Calculated properties

| crystal | case | functional | remark | substitutional sulfur energy relative to the most stable sulfur state there [eV] | energy of the S–vacancy pair on the Ir lattice sites above the S ground-state configuration there [eV] | excess energy of interstitial or interstitialcy S over the most favorable S state there [eV] |
|---|---|---|---|---|---|---|
| S hopping along the coincidence-site interface of Ir(111) with Si-terminated cubic 3C-SiC(111) | 4:3 surface unit cells, twist angle 30°, in-plane strain in SiC of 1.9% and 1.9% | r²SCAN | this method missed its lab check; an idealized interface | 0.00 | 0.37 | 1.52 |